Calculated properties

GAM gives SrZnIn2Pb in I4mm an average DOS within approximately ±0.4 eV of the Fermi level of 0.437 states/eV per atom.
r2SCAN predicts that PdAg<sub>4</sub> in Immm, #71 has an atomic volume of 17 Å^3/atom.
HSE06 gives Mg2ZrTiO6 in R3 (2 + 2 superlattice) an atomic volume of 11 Å^3/atom.
r2SCAN predicts that TiCo<sub>2</sub>Rh in P4/mmm, #123 has a θ<sub>D</sub>^el of 537.3 K.
PBEsol predicts that Sr<sub>4</sub>Pt<sub>2</sub>AuZn in P-6m2, #187 has an enthalpy of formation of -0.6 eV per atom.
HSE06 predicts that LuSe<sub>2</sub> in P4/nmm, #129 has an average DOS within approximately ±0.4 eV of the Fermi level of 0.115 states/eV per atom.
HSE06 predicts that ZrMnZn<sub>3</sub>Cu in R3m, #160 (remark: doubtful: it includes the strain energy of another functional's geometry) has an enthalpy of formation of -0.1 eV per atom.
PET-OMat-S (machine-learned potential) predicts that TaCu<sub>2</sub>Pd in Pmmn, #59 has an atomic volume of 14 Å^3/atom.
MN12-L gives Zr<sub>4</sub>NiCo in I422, #97 a theoretical band gap of 0.0 eV.
PET-OMat-S (machine-learned potential) gives Ti<sub>6</sub>TlInN<sub>2</sub> in P4/mmm, #123 ((2+2) SL) an atomic volume of 15 Å^3/atom.
PBEsol gives Co2ZrSiGe in Cmme (2 + 2 superlattice) an atomic volume of 14 Å^3/atom.
WC gives Co<sub>4</sub>CuAg in P4/mmm, #123 ((1+1) SL) an enthalpy of formation of 0.2 eV per atom.
WC predicts that Mn<sub>2</sub>NiPdAl<sub>4</sub> in Pmmm, #47 ((1+1) SL) has a total magnetic moment per atom of 0.5 μB/atom.
HSE06 predicts that Sr<sub>2</sub>Ca<sub>4</sub>SeTe<sub>5</sub> in C2/m, #12 has an average distance from Sr to its 6 nearest neighbors of 3.262 Å.
HSE03 gives Mn<sub>2</sub>VSi in F-43m, #216 (remark: doubtful) a total magnetic moment per atom of 0.2 μB/atom.
TM gives ZrTiGe2O8 in I-4m2 (1 + 1 superlattice) (remark: doubtful) a hole effective mass m<sub>h</sub>* harmonically averaged over directions of 2.230 m0.
r2SCAN gives In2SbAs in P4/mmm (3 + 3 superlattice) an average DOS within approximately ±0.4 eV of the Fermi level of 0.491 states/eV per atom.
PBEsol predicts that Co<sub>4</sub>Fe in R-3m, #166 has a lattice constant a of 2.462 Å, a c lattice constant of 30.22 Å, a density of 9.157 g cm⁻³, a mean nearest-neighbour distance of 2.444 Å and an average distance from Fe to its 12 nearest neighbors of 2.478 Å.
PBEsol predicts that ordered Sc<sub>0.5</sub>Al<sub>0.5</sub>N in Pmc2<sub>1</sub>, #26 has a strong-absorption edge at α = 10 × 10⁴ cm⁻¹ of 3.127 eV, an optical reflectivity at a wavelength of 589 nm of 21.87 %, a RI at 589 nm of 2.757, an imaginary part of the refractive index at 589 nm of 0.001, a RI at 193 nm of 2.359 and an imaginary part of the refractive index at 193 nm of 1.687.
MACE-MPA-0+D3(BJ) (machine-learned potential) predicts that ordered In<sub>0.5</sub>Ga<sub>0.5</sub>P in P3m1, #156 ((1+1) SL) has a bulk modulus B of 74 GPa.
r2SCAN predicts that LiMgYAg in Pmm2, #25 ((4+4) SL) has an average distance from Li to its 8 nearest neighbors of 3.027 Å.
mBEEF predicts that YSiGe in P6/mmm, #191 ((3+3) SL) (remark: doubtful: it includes the strain energy of another functional's geometry) has an enthalpy of formation of -0.4 eV per atom.
WC predicts that ordered Mo<sub>0.5</sub>W<sub>0.5</sub>V<sub>4</sub> in P4/m, #83 ((1+1) SL) (remark: doubtful: it includes the strain energy of another functional's geometry) has an enthalpy of formation of 0.0 eV per atom.
r²SCAN-L predicts that ZrPtNiCd in F-43m, #216 (remark: doubtful: it includes the strain energy of another functional's geometry) has an enthalpy of formation of -0.5 eV per atom.